Computed values

| compound | space group | theory | remark | mixing energy relative to Mg3Zn2STe4 and Mg3Hg2STe4 in the R3m structure [meV atom⁻¹] |
|---|---|---|---|---|
| HgZnMg3STe4 | Cm, monoclinic | LDA | doubtful: it includes the strain energy of another functional's geometry | -2.877 |